Within LAK on r²SCAN geometries, an O atom (bonded to 2 In and 1 Ga at 1.82 to 2.19 Å) in amorphous multicomponent oxide with In, Ga and Zn cations in a mole ratio of 3:2:1 (quenched, defect-free, sample ID 7) (remark: such values missed their lab check; a learned potential made the glass) is found to have a ¹⁷O quadrupole coupling constant (C_Q) of 3.50 MHz. An O atom (bonded to 2 In and 1 Ga; 3.08 Å from the defect) at an O vacancy (charge +2; the missing O was bonded to 2 In and 2 Ga; nearest metals Ga at 2.3 Å, In at 2.4 Å, Ga at 2.4 Å, In at 2.4 Å and Ga at 3.3 Å) in non-crystalline In-Ga oxide of metal composition In:Ga = 1:2 was studied in LAK on r²SCAN geometries (remark: such values missed their lab check; a learned potential made the glass), where its ¹⁷O quadrupole coupling constant (C_Q) equals 4.87 MHz. An O atom (bonded to 4 In; 3.54 Å from the defect) at interstitial H (charge +1; as a hydroxyl; nearest metals In at 2.4 Å, In at 2.4 Å, In at 2.7 Å, Ga at 2.7 Å and Ga at 2.9 Å) in amorphous In-Ga oxide (In:Ga = 2:1) was studied in HSE06 on r²SCAN geometries (remark: such values missed their lab check; a learned potential made the glass), where its ¹⁷O quadrupole coupling constant (C_Q) equals 2.44 MHz. Within r2SCAN, an O atom (bonded to 2 Ga and 2 Zn; 3.71 Å from the defect) at interstitial H (charge +1; as a hydroxyl; nearest metals Zn at 2.3 Å, Ga at 2.4 Å, Zn at 2.5 Å, Ga at 2.7 Å and Ga at 3.2 Å) in non-crystalline Ga-Zn oxide of metal composition Ga:Zn = 2:1 (remark: such values missed their lab check; a learned potential made the glass; includes a lasting rearrangement of the glass) is found to have a ¹⁷O quadrupole coupling constant (C_Q) of 3.07 MHz and a ηQ of 0.62.